Calculated properties

Crystal  Space group  Functional  Remark  Formation energy [eV/atom]
Zr2CoRh  Cmmm  MACE-MPA-0 (machine-learned potential)  -  -0.5
vanadium iron cobalt silicide (VFeCoSi)  P4222  PET-OMat-S (machine-learned potential)  -  -0.4
Fe-Mn-Pd-Ni compound Fe4MnPd2Ni  P4/mmm  MACE-MPA-0 (machine-learned potential)  -  0.0
strontium platinum chloride (SrPtCl6)  R-3m  r²SCAN+D3(BJ)  -  -1.5
B7NP3As3  R3m  SevenNet-0 (machine-learned potential)  -  -0.1
Mo-Ir-Ni compound MoIrNi  P21/m  DFT (r2SCAN)  -  -0.2
CdAlPS  R3m  DFT (PBEsol)  -  -0.6
Ba-Zn-Cd compound BaZnCd6  P4/mmm  hybrid DFT (HSE06)  -  -0.2
V2MoCrN4  P-6m2  DFT (LDA)  doubtful: it includes the strain energy of another functional's geometry  -1.2
V-Cu compound V7Cu  I4/mmm  PET-OMat-S (machine-learned potential)  -  0.1
TlNbF8  Amm2  N12  doubtful: it includes the strain energy of another functional's geometry  -2.6
iron sulfide (Fe2S3)  C2/m  DFT (PBEsol)  -  -0.4
Ge4Se5S  C2/m  DFT (LDA)  doubtful: it includes the strain energy of another functional's geometry  -0.2
yttrium silicide (YSi2)  Fm-3m  PET-MAD-S 1.6 (machine-learned potential)  -  0.2
vanadium molybdenum oxide (V2MoO8)  Cmm2  DFT (PBEsol)  -  -2.2
Sc-Ta-Co compound Sc2TaCo  Imm2  DFT (r2SCAN)  -  0.0